First-principles data

Q: What does r2SCAN+rVV10 give for KLu5S8 (C2/m)?
A: The number of electrons in occupied 3p states per K atom is 6.0, the DOS-weighted average of E − E_VBM over occupied K 3p states is -13.38 eV, the number of electrons in occupied 5d states per Lu atom is 1.9, the number of electrons in occupied 4f states per Lu atom is 14, the DOS-weighted average of E − E_VBM over occupied Lu 4f states is -3.60 eV and the number of electrons in occupied 3p states per S atom is 4.8.

Q: What does r2SCAN give for BaTa5O8 (P4/m)?
A: The number of electrons in occupied 5p states per Ba atom is 5.9, the EF-referenced center of mass of the occupied Ba 5p partial DOS is -13.93 eV, the number of electrons in occupied 5d states per Ta atom is 3.2, the EF-referenced center of mass of the occupied Ta 5d partial DOS is -4.14 eV, the number of electrons in occupied 2p states per O atom is 4.9 and the EF-referenced center of mass of the occupied O 2p partial DOS is -6.05 eV.